Computed values

Task: estimate the PBEsol result for the lutetium scandium aluminum oxide LuScAl$_2$O$_6$ in I$\bar{4}$2m (in the unit cell of LaScAl$_2$O$_6$).
Answer: lowest optical phonon at the zone centre (negative if imaginary) -248.3 cm⁻¹

Q: What does PBEsol give for the magnesium cadmium telluride MgCd$_2$Te$_3$ in Imm2?
A: The volume is 33.9 Å³ per atom.